Computed values

CoSi2 (#225), pair made of a missing Co atom and an interstitial Cr atom (v_Co–Cr_i), in a hole beside the vacant site by r2SCAN meta-GGA (remark: it's magnetic in only some functionals) => defect relaxation volume (192-site supercell) 3.8 Å^3, separation between the defect atom and its nearest Si neighbour 2.39 Å, separation between the Cr defect and the vacancy center 2.64 Å, net atomic charge of the Cr defect atom from Bader analysis 0.55 e, local magnetic moment of the Cr defect atom, positive when parallel to the cell's total moment 1.56 μ_B
initially bare tetragonal SrTiO3(001), SrO-ended, after replacing 0.8 O per nm² by S, 1.21 nm^2 surface supercell by r2SCAN+rVV10 => q_Sr from Bader analysis before modification, averaged over surface Sr that will bond to 1 added S 1.61 e, q_Sr from Bader analysis, averaged over surface Sr with 1 bonded added S, after modification 1.60 e, mean d(Sr–O) of intact back bonds, pre-modification, surface Sr receiving 1 added S 2.671 Å, mean Sr–O back-bond length after modification, intact back bonds of surface Sr bonded to 1 added S 2.703 Å
atomic boron incorporated interstitially just below the (100)-oriented Rh surface, B: 1.7 at./nm², strongest-binding site 2.15–4.3 Å deep by rev-vdW-DF2 (remark: this method missed its lab check on pure metals) => incorporation energy of B with μ_B = E(BH3) − 3/2 E(H2) (gas-phase molecules, negative when exothermic) -1.26 eV, energy relative to the B adatom 1.07 eV
hydrogen-passivated germanium (110) surface, reaction GeH3SiH3(g) + H* → GeH3* + SiH4(g) (exchange with a surface group; the molecule's Ge atom gives one of its own H atoms to the leaving group, and takes the surface's) at a surface Ge atom, periodic surface cell, 1.36 nm² by rev-vdW-DF2//r2SCAN+rVV10 (remark: not checked against measurements) => energy barrier measured from the adsorbed state 1.36 eV, energy of the transition state above the separated reactants 1.12 eV, ΔE‡_rev (adsorbed products) 1.65 eV, maximum uphill energy along the full pathway through desorption, from any state to any later one 1.36 eV